Simulation summary

At the LAK on r²SCAN geometries level, an O atom (bonded to 2 In, 1 Ga and 1 Zn; 2.97 Å from the defect) at an O vacancy holding one H (charge -1; as H on metal; the missing O was bonded to 3 In; nearest metals In at 1.9 Å, In at 2.0 Å, In at 2.2 Å, Zn at 3.0 Å and In at 3.1 Å) in amorphous InGaZnO4 (remark: such values missed their lab check; a learned potential made the glass; it may ionize in a larger cell; metals trap two of the electrons, and in HSE06 such forms are almost never as stable as charge +1) shows a ¹⁷O QCC (C_Q) of 2.68 MHz.
According to DFT (r2SCAN), an O atom (bonded to 5 Zn; to 4 Zn without the defect; 2.61 Å from the defect) at interstitial H (charge -1; as H on metal; nearest metals Zn at 1.7 Å, Zn at 1.8 Å, Zn at 2.5 Å, Zn at 2.6 Å and Zn at 3.0 Å) in amorphous In-Zn-O with In:Zn = 1:3 (remark: such values missed their lab check; a learned potential made the glass; usually not the lowest form at this charge; includes a lasting rearrangement of the glass) has a ¹⁷O QCC (C_Q) of 0.66 MHz and a quadrupole asymmetry parameter η of 0.57.